Simulation summary

A 2D sheet of ZrSSe (P3̄m1) (thickness 1 layer) was studied in PBE+D3(BJ), where its CBM depth below vacuum equals 5.18 eV.

The (11-20) surface of LaLuO3 (P3m1) (3.8 Å film) was studied in HSE06@PBE, where its CBM depth below vacuum equals 1.36 eV.

an ordered AlP₀.₅Sb₀.₅(112̄0) slab (R3m) (d_slab = 6.2 Å) was studied in rSCAN, where its CBM depth below vacuum equals 5.29 eV.

an Al₃P₂As(112̄0) slab (P3m1) (d_slab = 9.8 Å) was studied in TPSS, where its CBM depth below vacuum equals 4.68 eV.

Within r2SCAN, a 2D sheet of Al₃In₂GaTe₃Se₃ (remark: doubtful) is found to have a CBM depth below vacuum of 3.46 eV.

a Pb₃CdS₄(112̄0) slab (R3̄m) (d_slab = 4.1 Å) was studied in PBE, where its CBM depth below vacuum equals 2.91 eV.

Within HSE06, a 2D sheet of GaSe is found to have a CBM depth below vacuum of 3.18 eV.

a rutile SnO₂(100) slab (d_slab = 9.7 Å) was studied in PBE+D3(BJ), where its CBM depth below vacuum equals 6.87 eV. In experiments on SnO2 (P42/mnm), the electron affinity is 4.5 eV.